Simulation summary

| Compound | Space group | Functional | Result |
|---|---|---|---|
| GaSb | Pa-3 | DFT (LDA) | density of states within about 0.4 eV of the Fermi level 0.185 states/eV per atom |
| Y3PtAg2 | P4/mmm | DFT (r2SCAN) | density of states within about 0.4 eV of the Fermi level 0.649 states/eV per atom; highest zone-centre vibration of the computed cell 175.1 cm⁻¹ |
| Hf5Ta3V4 | I4mm | MS0 | density of states within about 0.4 eV of the Fermi level 1.306 states/eV per atom; energy of mixing from Ta2V and Hf2V in the P4/nmm structure 63.95 meV/atom |
| CdNSe2S | P-1 | rVV10 | density of states within about 0.4 eV of the Fermi level 0.210 states/eV per atom; shear modulus (Hill average) 14.33 GPa; Young's modulus (Hill average) 38.50 GPa; highest zone-centre vibration of the computed cell 719.3 cm⁻¹; energy of mixing from CdNSe3 and CdNS3 in the R-3 structure -6.832 meV/atom; Poisson's ratio (Hill average) 0.343 |